{"formula": "amorphous ternary oxide containing gallium and zinc in a mole ratio of 1 to 5", "case": "O atom (neighbours Zn at 1.94 Å (which has 4 O), Zn at 2.01 Å (4 O), Zn at 2.02 Å (4 O), Zn at 2.03 Å (4 O)), pristine, quenched model 4, 1 eV broadening, energies calibrated against the measured ZnO peak", "xc": "r²SCAN with a full core hole", "remark": "not checked against measurements; a learned potential made the glass", "peak cross-section of the O K-edge absorption (1st of 3 peaks) [Mb]": 1.12, "peak cross-section of the O K-edge absorption (2nd of 3 peaks) [Mb]": 0.60, "peak cross-section of the O K-edge absorption (3rd of 3 peaks) [Mb]": 0.57}
{"formula": "amorphous Ga-Zn oxide (Ga:Zn = 5:1)", "case": "O atom (neighbours Ga at 1.84 Å (which has 4 O), Ga at 1.85 Å (4 O), Zn at 2.10 Å (4 O)), defect-free, quenched sample 2, 1 eV broadening, energy scale calibrated to ZnO's measured peak", "xc": "r²SCAN with half a core hole", "remark": "not checked against measurements; a learned potential made the glass", "peak cross-section of the O K-edge absorption (1st of 3 peaks) [Mb]": 1.15, "peak cross-section of the O K-edge absorption (2nd of 3 peaks) [Mb]": 1.10, "peak cross-section of the O K-edge absorption (3rd of 3 peaks) [Mb]": 0.51}
{"formula": "amorphous Ga-Zn oxide (Ga:Zn = 2:1)", "case": "O atom (neighbours Ga at 1.81 Å (which has 4 O), Zn at 1.84 Å (4 O), Zn at 1.95 Å (4 O)), defect-free, quenched sample 5, 1 eV broadening, energy scale calibrated to ZnO's measured peak", "xc": "LAK with a full core hole on r²SCAN geometries", "remark": "not checked against measurements; a learned potential made the glass", "peak cross-section of the O K-edge absorption (1st of 3 peaks) [Mb]": 1.11, "peak cross-section of the O K-edge absorption (2nd of 3 peaks) [Mb]": 0.47, "peak cross-section of the O K-edge absorption (3rd of 3 peaks) [Mb]": 0.42}
{"formula": "a-InGaZnO₄ model prepared by cooling at 3 K/ps", "case": "O atom (neighbours Ga at 1.74 Å (which has 3 O), Zn at 1.95 Å (4 O), Zn at 2.00 Å (4 O); 3.03 Å from the defect) at an O vacancy (charge +2; the missing O was bonded to 1 In, 1 Ga and 1 Zn; nearest metals Zn at 2.2 Å, Ga at 2.5 Å, In at 2.7 Å, Ga at 3.2 Å and In at 3.4 Å), broadening = 1 eV, energy calibrated to expt. ZnO peak", "xc": "r²SCAN with a full core hole", "remark": "not checked against measurements; a learned potential made the glass", "peak cross-section of the O K-edge absorption (1st of 4 peaks) [Mb]": 0.83, "peak cross-section of the O K-edge absorption (2nd of 4 peaks) [Mb]": 0.82, "peak cross-section of the O K-edge absorption (3rd of 4 peaks) [Mb]": 0.84, "peak cross-section of the O K-edge absorption (4th of 4 peaks) [Mb]": 0.56}
{"formula": "amorphous ternary oxide containing gallium and zinc in a mole ratio of 1 to 1", "case": "O atom (neighbours Ga at 1.83 Å (which has 4 O), Ga at 1.86 Å (4 O), Zn at 1.91 Å (4 O)), pristine, quenched model 7, 1 eV broadening, energies calibrated against the measured ZnO peak", "xc": "r²SCAN with half a core hole", "remark": "not checked against measurements; a learned potential made the glass", "peak cross-section of the O K-edge absorption (1st of 2 peaks) [Mb]": 1.47, "peak cross-section of the O K-edge absorption (2nd of 2 peaks) [Mb]": 0.51}
{"formula": "amorphous ternary oxide containing indium and zinc in a mole ratio of 2 to 1", "case": "O atom (neighbours Zn at 2.02 Å (which has 4 O), In at 2.17 Å (5 O), In at 2.20 Å (5 O), In at 2.43 Å (6 O)), pristine, quenched model 4, 1 eV broadening, energies calibrated against the measured ZnO peak", "xc": "r²SCAN with a full core hole", "remark": "not checked against measurements; a learned potential made the glass", "peak cross-section of the O K-edge absorption (1st of 3 peaks) [Mb]": 1.12, "peak cross-section of the O K-edge absorption (2nd of 3 peaks) [Mb]": 0.85, "peak cross-section of the O K-edge absorption (3rd of 3 peaks) [Mb]": 0.34}
{"formula": "amorphous In-Ga oxide (In:Ga = 1:5)", "case": "O atom (neighbours Ga at 1.86 Å (which has 4 O), Ga at 1.87 Å (4 O), Ga at 1.89 Å (4 O)), defect-free, quenched sample 5, 1 eV broadening, energy scale calibrated to ZnO's measured peak", "xc": "LAK with a full core hole on r²SCAN geometries", "remark": "not checked against measurements; a learned potential made the glass", "peak cross-section of the O K-edge absorption (1st of 4 peaks) [Mb]": 1.27, "peak cross-section of the O K-edge absorption (2nd of 4 peaks) [Mb]": 1.00, "peak cross-section of the O K-edge absorption (3rd of 4 peaks) [Mb]": 0.74, "peak cross-section of the O K-edge absorption (4th of 4 peaks) [Mb]": 0.43}
{"formula": "amorphous In-Ga-Zn oxide (In:Ga:Zn = 3:2:1)", "case": "O atom (neighbours Ga at 1.84 Å (which has 4 O), Zn at 2.14 Å (6 O), In at 2.27 Å (5 O), In at 2.31 Å (6 O); 3.29 Å from the defect) at an O vacancy (charge +2; the missing O was bonded to 2 In, 1 Ga and 1 Zn; nearest metals Zn at 2.5 Å, In at 2.8 Å, Ga at 2.8 Å, In at 3.3 Å and In at 3.5 Å), 1 eV broadening, energy scale calibrated to ZnO's measured peak", "xc": "r²SCAN with half a core hole", "remark": "not checked against measurements; a learned potential made the glass; includes a lasting rearrangement of the glass", "peak cross-section of the O K-edge absorption (1st of 3 peaks) [Mb]": 1.39, "peak cross-section of the O K-edge absorption (2nd of 3 peaks) [Mb]": 0.67, "peak cross-section of the O K-edge absorption (3rd of 3 peaks) [Mb]": 0.85}
{"formula": "amorphous oxide with a metal composition of In:Ga:Zn = 2:3:1", "case": "O atom (of a hydroxyl; neighbours Ga at 1.85 Å (which has 4 O), In at 2.21 Å (6 O); H at 1.000 Å; 1.0 Å from the defect) at interstitial H (charge +1; as a hydroxyl; nearest metals Ga at 2.4 Å, In at 2.6 Å, In at 2.9 Å, Zn at 3.0 Å and Ga at 3.1 Å), broadening = 1 eV, energy calibrated to expt. ZnO peak", "xc": "LAK with a full core hole on r²SCAN geometries", "remark": "not checked against measurements; a learned potential made the glass; includes a lasting rearrangement of the glass", "peak cross-section of the O K-edge absorption (1st of 3 peaks) [Mb]": 0.84, "peak cross-section of the O K-edge absorption (2nd of 3 peaks) [Mb]": 1.30, "peak cross-section of the O K-edge absorption (3rd of 3 peaks) [Mb]": 0.56}
{"formula": "amorphous oxide with a metal composition of In:Ga:Zn = 5:1:6", "case": "O atom (neighbours Zn at 1.98 Å (which has 5 O), Zn at 2.02 Å (4 O), In at 2.20 Å (6 O), In at 2.33 Å (5 O)), pristine, quenched model 5, 1 eV broadening, energies calibrated against the measured ZnO peak", "xc": "r²SCAN with half a core hole", "remark": "not checked against measurements; a learned potential made the glass", "peak cross-section of the O K-edge absorption (1st of 5 peaks) [Mb]": 1.31, "peak cross-section of the O K-edge absorption (2nd of 5 peaks) [Mb]": 1.07, "peak cross-section of the O K-edge absorption (3rd of 5 peaks) [Mb]": 0.52, "peak cross-section of the O K-edge absorption (4th of 5 peaks) [Mb]": 0.50, "peak cross-section of the O K-edge absorption (5th of 5 peaks) [Mb]": 0.39}
{"formula": "amorphous oxide with a metal composition of In:Ga:Zn = 1:1:4", "case": "O atom (neighbours Ga at 1.86 Å (which has 4 O), Zn at 1.92 Å (4 O), In at 2.09 Å (6 O)), pristine, quenched model 5, 1 eV broadening, energies calibrated against the measured ZnO peak", "xc": "r²SCAN with half a core hole", "remark": "not checked against measurements; a learned potential made the glass", "peak cross-section of the O K-edge absorption (1st of 2 peaks) [Mb]": 0.78, "peak cross-section of the O K-edge absorption (2nd of 2 peaks) [Mb]": 1.48}
{"formula": "amorphous oxide with a metal composition of In:Ga:Zn = 4:1:1", "case": "O atom (neighbours In at 2.19 Å (which has 6 O), In at 2.20 Å (6 O), In at 2.24 Å (6 O), In at 2.36 Å (6 O), In at 2.46 Å (6 O)), pristine, quenched model 6, 1 eV broadening, energies calibrated against the measured ZnO peak", "xc": "LAK with a full core hole on r²SCAN geometries", "remark": "not checked against measurements; a learned potential made the glass", "peak cross-section of the O K-edge absorption (1st of 2 peaks) [Mb]": 1.27, "peak cross-section of the O K-edge absorption (2nd of 2 peaks) [Mb]": 1.06}